DFT results

crystal & symmetry & case & functional & result \\
\hline
LiMgF3 & R-3 & (01-12) surface & r²SCAN & E_surf 0.7 J/m^2 \\
fourfold vacancy beside Sn and Nb in polar HfO2 at Δμ(O) = −3.9 eV & - & - & HSE & thermal ionisation energy of the first trapped electron 3.37 eV; optical depth of the first trapped electron 4.49 eV; U value of the defect -0.0486 eV \\
Si: silicon with 2 B and 1 Pt added, and 1 Si removed, in charge state −2, structure f37cb0 & - & - & PBEsol & energy difference ΔE with respect to the starting configuration 0.06 eV \\
Ni2Ga3 & #164 & - & r²SCAN & B0 144 GPa \\